Pb4SeS3 (Pm-3m) by MACE-MPA-0 (machine-learned potential) → elastic Debye temperature θD 195.8 K
ordered GeTe0.75Se0.25 (R3m, rhombohedral) by LDA → elastic Debye temperature θD 257.2 K
SnGeSi4 (Imm2) by PBEsol → elastic Debye temperature θD 428.6 K
In2PN (P-4m2) by PET-OMAD-S (machine-learned potential) → elastic Debye temperature θD 324.1 K
Ni2Pd3PtSi3 (Amm2, orthorhombic) by PBEsol → elastic Debye temperature θD 368.9 K
GaIn2Sb3 (Imm2, orthorhombic) by PET-MAD-S 1.6 (machine-learned potential) → elastic Debye temperature θD 210.8 K
La4Ag8MgIn3 (Pm-3m) by PET-MAD-S 1.6 (machine-learned potential) → elastic Debye temperature θD 117.9 K
ordered In0.25Al0.75Sb (Pmm2, orthorhombic) by PBE → elastic Debye temperature θD 253.5 K
Ag5BrCl3I (Imm2, orthorhombic) by PET-OMAD-S (machine-learned potential) → elastic Debye temperature θD 140.9 K
MnFeNi2Pt4 (I4/mmm) by PET-OMat-S (machine-learned potential) → elastic Debye temperature θD 336.9 K
B2SbAs (P-4m2) by r2SCAN+D3(BJ) → elastic Debye temperature θD 571.0 K
CGe2Si4Sn (Pm, monoclinic) by PET-MAD-S 1.6 (machine-learned potential) → elastic Debye temperature θD 431.8 K
Hg8SSeTe6 (Pmm2, orthorhombic) by Stillinger-Weber (force field) → elastic Debye temperature θD 143.5 K
Al3InO8Zn2 (Cm, monoclinic) by MACE-MPA-0 (machine-learned potential) → elastic Debye temperature θD 568.7 K
ordered GaSb0.5P0.5 (P-4m2, tetragonal) by PET-MAD-S 1.6 (machine-learned potential) → elastic Debye temperature θD 312.9 K
ordered Al0.25Ga0.75F3 (Im-3m, cubic) by PET-MAD-S 1.6 (machine-learned potential) → elastic Debye temperature θD 593.4 K